DFT results

Formula  System  Method  Remark  Result
Ru at the Cu(111)/β-Si3N4(0001) coincidence interface  areal solute density 1/0.50 nm⁻², commensurate 9:1 surface cells, θ = 0°, ε(Si3N4) = -0.3%, -0.3%  r2SCAN meta-GGA  this method missed its lab check; an idealized interface, with no sites tried inside the Si3N4; the conductor would break within itself first; the fracture surfaces are metastable; includes a transfer of charge that parted faces wouldn't have  free-surface minus interface segregation energy per solute atom (Rice-Wang, negative = embrittling), with the solute on the Si3N4 fracture surface 0.72 eV; ΔW_sep (solute on the Si3N4 fracture surface) 0.23 J m-2
Pt at the coincidence interface of Cu(111) with N-terminated TiN(111)  one solute atom per 0.66 nm², matched at 4:3 surface cells, rotated by 30°, TiN strained by -2.4% and -2.4%  DFT (PBEsol)  the same calculation in r2SCAN missed its lab check; an idealized interface, with no sites tried inside the TiN  Δ(2γ_int) per solute atom in the Rice-Wang model, solute on the Cu fracture surface (negative = embrittling) -0.11 eV
Sc segregated at the Σ5 (310)[001] symmetric tilt grain boundary in fcc Cu  one solute per 0.81 nm² of boundary area  DFT (PBEsol)  only its sign in r2SCAN was checked against measurements  change in Griffith work of interfacial separation per solute atom (Rice-Wang, negative if embrittling), solute kept at the site where cleavage finds it 0.79 eV
H at the Ir(111)/β-Si3N4(0001) coincidence interface  areal solute density 1/1.60 nm⁻², commensurate 25:3 surface cells, θ = 30°, ε(Si3N4) = 3.2%, 3.2%  RPBE  the same calculation in r2SCAN missed its lab check; an idealized interface, with no sites tried inside the Si3N4  Δ(2γ_int) per solute atom in the Rice-Wang model, solute on the Ir fracture surface (negative = embrittling) -0.08 eV
interstitial B at the coincidence interface of RuAl(110) with Ta-terminated WC-type TaN(0001)  one solute atom per 1.51 nm², matched at 6:10 surface cells, rotated by 24.7°, TaN strained by 1.6% and -0.5%  DFT (PBEsol)  the same calculation in r2SCAN missed its lab check; an idealized interface, with no sites tried inside the TaN; the conductor would break within itself first  free-surface minus interface segregation energy per solute atom (Rice-Wang, negative = embrittling), with the solute on the TaN fracture surface 0.13 eV
interstitial N at the coincidence interface of tetragonal MoSi2(110) with N-terminated wurtzite AlN(000-1)  one solute atom per 0.71 nm², matched at 4:9 surface cells, rotated by 0.1°, AlN strained by -2.8% and -3.1%  RPBE  the same calculation in r2SCAN missed its lab check; an idealized interface, with no sites tried inside the AlN; the conductor would break within itself first; the fracture surfaces are metastable  free-surface minus interface segregation energy per solute atom (Rice-Wang, negative = embrittling), with the solute on the MoSi2 fracture surface -0.07 eV
Cu substituting for Si at the (211) twin boundary in C11b WSi2  one solute atom per 0.85 nm²  DFT (PBEsol)  not checked against measurements  free-surface minus interface segregation energy per solute atom (Rice-Wang, negative = embrittling), with the most stable site on either fracture surface 0.44 eV
Sn at the coincidence interface of Cu(111) with N-terminated wurtzite AlN(000-1)  one solute atom per 0.72 nm², matched at 13:9 surface cells, rotated by 13.9°, AlN strained by -2.2% and -2.2%  DFT (PBEsol)  the same calculation in r2SCAN missed its lab check; an idealized interface, with no sites tried inside the AlN; the fracture surfaces are metastable; the conductor would break within itself first; includes a transfer of charge that parted faces wouldn't have  free-surface minus interface segregation energy per solute atom (Rice-Wang, negative = embrittling), with the solute on the AlN fracture surface -3.18 eV
substitution of Si by B at the coincidence interface formed by the Si-terminated (111) surface of CoSi2 and the (0001) surface of β-Si3N4  areal solute density 1/0.49 nm⁻², commensurate 4:1 surface cells, θ = 0°, ε(Si3N4) = -1.2%, -1.2%  DFT (PBEsol)  the same calculation in r2SCAN missed its lab check; an idealized interface, with no sites tried inside the Si3N4; the fracture surfaces are metastable  free-surface minus interface segregation energy per solute atom (Rice-Wang, negative = embrittling), with the solute on the CoSi2 fracture surface 0.42 eV
Mn at the Σ3 (111)[1-10] symmetric tilt grain boundary in bcc Mo  one solute atom per 0.69 nm²  DFT (PBEsol)  only its sign in r2SCAN was checked against measurements  free-surface minus interface segregation energy per solute atom (Rice-Wang, negative = embrittling), with the most stable site on either fracture surface 0.70 eV
interfacial hydrogen interstitial in coincidence-matched NiAl(110)/Ru(0001)  one impurity atom per 0.93 nm², near-coincidence match of 8:15 surface cells, in-plane rotation 30°, misfit accommodated by straining the ruthenium -0.2% and -2.2%  r2SCAN meta-GGA  this method missed its lab check; an idealized interface, with no sites tried inside the Ru; the conductor would break within itself first  free-surface minus interface segregation energy per solute atom (Rice-Wang, negative = embrittling), with the solute on the NiAl fracture surface -0.58 eV; ΔW_sep (solute on the NiAl fracture surface) -0.10 J m-2
B segregant at the N-terminated Mo(110)/TiN(111) coincidence interface  areal solute density 1/0.98 nm⁻², commensurate 14:13 surface cells, θ = 0.8°, ε(TiN) = 0.2%, -2.7%  DFT (PBEsol)  the same calculation in r2SCAN missed its lab check; an idealized interface, with no sites tried inside the TiN; the fracture surfaces are metastable  free-surface minus interface segregation energy per solute atom (Rice-Wang, negative = embrittling), with the solute on the TiN fracture surface -3.05 eV
substitutional Mn on the Sc sublattice at the Σ3 (112)/[1-10] STGB in L1_2 Al3Sc  one solute per 1.64 nm² of boundary area  r2SCAN meta-GGA  not checked against measurements; the host has moments that may be an artifact; the cut leaves faces that lie above the crystal's plain ones  change in Griffith work of interfacial separation per solute atom (Rice-Wang, negative if embrittling), solute kept at the site where cleavage finds it -0.02 eV; ΔW_sep (solute at its as-cleaved surface site) 0.00 J m-2; surface segregation energy from a substitutional site in bulk Al3Sc, solute left at its as-cleaved site (negative if bound) -0.86 eV
interstitial H at the coincidence interface of tetragonal MoSi2(110) with two sheets of graphene  one solute atom per 0.71 nm², matched at 4:13 surface cells, rotated by 13.9°, graphene strained by 2.1% and 1.8%  RPBE+D4  the same calculation in r2SCAN missed its lab check; an idealized interface, with no sites tried inside the graphene  Rice-Wang cohesion enhancement per segregant atom on the graphene fracture face (negative values indicate embrittlement) 1.46 eV
Ni-substituting Cl at the [001] symmetric tilt Σ5 (210) grain boundary in CsCl-type NiAl  one solute per 0.73 nm² of boundary area  r2SCAN meta-GGA  not checked against measurements; a lower, rearranged form isn't counted; the host has moments that may be an artifact  free-surface minus interface segregation energy per solute atom (Rice-Wang, negative = embrittling), with the most stable site on either fracture surface -4.82 eV; areal change in separation energy caused by the solute, for the most favorable site on either fracture surface -1.05 J m-2; E(solute at its most stable site on either fracture surface) − E(solute substituted in bulk NiAl) -6.25 eV
interstitial H at the coincidence interface of Si-terminated CoSi2(111) with Ru(0001)  one solute atom per 0.86 nm², matched at 7:13 surface cells, rotated by 5.2°, Ru strained by 2% and 2%  RPBE  the same calculation in r2SCAN missed its lab check; an idealized interface, with no sites tried inside the Ru; the conductor would break within itself first  Δ(2γ_int) per solute atom in the Rice-Wang model, solute on the Ru fracture surface (negative = embrittling) -0.64 eV
P substituting for Co at the coincidence interface of Si-terminated CoSi2(111) with Ta-terminated WC-type TaN(0001)  one solute atom per 0.86 nm², matched at 7:12 surface cells, rotated by 10.9°, TaN strained by -2.2% and -2.2%  r2SCAN meta-GGA  this method missed its lab check; an idealized interface, with no sites tried inside the TaN; the conductor would break within itself first  free-surface minus interface segregation energy per solute atom (Rice-Wang, negative = embrittling), with the solute on the CoSi2 fracture surface -1.45 eV; ΔW_sep (solute on the CoSi2 fracture surface) -0.27 J m-2
N at the Σ11 (113)[1-10] symmetric tilt grain boundary in fcc Rh  one solute atom per 0.84 nm²  RPBE  only its sign in r2SCAN was checked against measurements  free-surface minus interface segregation energy per solute atom (Rice-Wang, negative = embrittling), with the most stable site on either fracture surface -1.78 eV
substitutional Mg on Si sites at the (011) twin boundary of C54-TiSi2  one impurity atom per 1.13 nm², a being the shortest cell edge and c the longest  RPBE  not checked against measurements; the fracture surfaces are metastable  free-surface minus interface segregation energy per solute atom (Rice-Wang, negative = embrittling), with the most stable site on either fracture surface -1.35 eV
Cu segregated at the Σ5 (310)[001] symmetric tilt grain boundary in fcc Ir  one solute per 0.94 nm² of boundary area  r2SCAN meta-GGA  only its sign was checked against measurements  free-surface minus interface segregation energy per solute atom (Rice-Wang, negative = embrittling), with the most stable site on either fracture surface -0.96 eV; areal change in separation energy caused by the solute, for the most favorable site on either fracture surface -0.16 J m-2
S segregated at the Σ7 (21-30)[0001] symmetric tilt grain boundary in hcp Ru  one solute per 0.61 nm² of boundary area  r2SCAN meta-GGA  only its sign was checked against measurements; the host has moments that may be an artifact  free-surface minus interface segregation energy per solute atom (Rice-Wang, negative = embrittling), with the most stable site on either fracture surface -2.67 eV; areal change in separation energy caused by the solute, for the most favorable site on either fracture surface -0.70 J m-2
interstitial O at the coincidence interface of C54 TiSi2(001) with bcc Ta(110)  one solute per 1.18 nm² of interface, 6:15 commensurate surface cells, twist angle 10.7°, in-plane strains of 1.6% and 0.2% in Ta, axes chosen so that a < b < c  DFT (PBEsol)  the same calculation in r2SCAN missed its lab check; an idealized interface, with no sites tried inside the Ta; the conductor would break within itself first  free-surface minus interface segregation energy per solute atom (Rice-Wang, negative = embrittling), with the solute on the TiSi2 fracture surface -0.65 eV
Cl at the Rh(111)/TiN(111) coincidence interface with N-terminated TiN  areal solute density 1/1.00 nm⁻², commensurate 16:13 surface cells, θ = 13.9°, ε(TiN) = -0.4%, -0.4%  r2SCAN meta-GGA  this method missed its lab check; an idealized interface, with no sites tried inside the TiN; the host has moments that may be an artifact  Δ(2γ_int) per solute atom in the Rice-Wang model, solute on the Rh fracture surface (negative = embrittling) -3.51 eV; solute-induced change in work of separation, with the solute on the Rh side after fracture -0.56 J m-2
N_i at the tetragonal WSi2(110)/Ta-terminated WC-type TaN(0001) coincidence-lattice interface  areal solute density 1/0.71 nm⁻², commensurate 4:9 surface cells, θ = 0.2°, ε(TaN) = 3.1%, 2.3%  DFT (PBEsol)  the same calculation in r2SCAN missed its lab check; an idealized interface, with no sites tried inside the TaN; the conductor would break within itself first  free-surface minus interface segregation energy per solute atom (Rice-Wang, negative = embrittling), with the solute on the WSi2 fracture surface 0.00 eV
interstitial F at the coincidence interface of Al3Sc(111) with Ru(0001)  one solute atom per 0.87 nm², matched at 3:13 surface cells, rotated by 16.1°, Ru strained by 2.7% and 2.7%  RPBE  the same calculation in r2SCAN missed its lab check; an idealized interface, with no sites tried inside the Ru; the conductor would break within itself first  Δ(2γ_int) per solute atom in the Rice-Wang model, solute on the Ru fracture surface (negative = embrittling) -0.42 eV
interstitial N at the coincidence interface of Al-terminated θ-CuAl2(001) with TiN(001)  areal solute density 1/0.72 nm⁻², commensurate 1:4 surface cells, θ = 0°, ε(TiN) = 0.3%, 0.3%  RPBE  the same calculation in r2SCAN missed its lab check; an idealized interface, with no sites tried inside the TiN  free-surface minus interface segregation energy per solute atom (Rice-Wang, negative = embrittling), with the solute on the TiN fracture surface 2.02 eV
S substituting for Al at the metastable form of the Σ5 (310)[001] symmetric tilt grain boundary in θ-CuAl2  one solute atom per 0.91 nm²  r2SCAN meta-GGA  not checked against measurements  free-surface minus interface segregation energy per solute atom (Rice-Wang, negative = embrittling), with the most stable site on either fracture surface -0.36 eV; areal change in separation energy caused by the solute, for the most favorable site on either fracture surface -0.06 J m-2; E(solute at its most stable site on either fracture surface) − E(solute substituted in bulk CuAl2) -2.14 eV
Cl substituting for Al at the Σ7 (321)[-111] symmetric tilt grain boundary in CsCl-type RuAl  one solute atom per 1.00 nm²  RPBE  not checked against measurements  change in Griffith work of interfacial separation per solute atom (Rice-Wang, negative if embrittling), solute kept at the site where cleavage finds it -3.36 eV
S replacing Co at the Σ5 (310) symmetric tilt boundary about [001] in fluorite-structured CoSi2  one solute per 0.89 nm² of boundary area  DFT (PBEsol)  not checked against measurements; a lower, rearranged form isn't counted; the fracture surfaces are metastable  free-surface minus interface segregation energy per solute atom (Rice-Wang, negative = embrittling), with the most stable site on either fracture surface -3.29 eV
F segregant at the Ti-terminated Ru(0001)/TiN(111) coincidence interface  areal solute density 1/1.01 nm⁻², commensurate 16:13 surface cells, θ = 13.9°, ε(TiN) = 0.3%, 0.3%  r2SCAN meta-GGA  this method missed its lab check; an idealized interface, with no sites tried inside the TiN; the conductor would break within itself first  free-surface minus interface segregation energy per solute atom (Rice-Wang, negative = embrittling), with the solute on the TiN fracture surface -3.72 eV; ΔW_sep (solute on the TiN fracture surface) -0.59 J m-2
chlorine at the coincidence-lattice interface of molybdenum (110) with the nitrogen-terminated (0001) face of WC-type TaN  areal solute density 1/1.05 nm⁻², commensurate 15:14 surface cells, θ = 0.4°, ε(TaN) = 1.4%, -0.7%  DFT (PBEsol)  the same calculation in r2SCAN missed its lab check; an idealized interface, with no sites tried inside the TaN; the fracture surfaces are metastable  Δ(2γ_int) per solute atom in the Rice-Wang model, solute on the Mo fracture surface (negative = embrittling) -4.93 eV
Σ3 (111)[1-10] symmetric tilt grain boundary in CsCl-type RhAl with interstitial O  one solute per 0.61 nm² of boundary area  DFT (PBEsol)  not checked against measurements; the fracture surfaces are metastable  free-surface minus interface segregation energy per solute atom (Rice-Wang, negative = embrittling), with the most stable site on either fracture surface -1.92 eV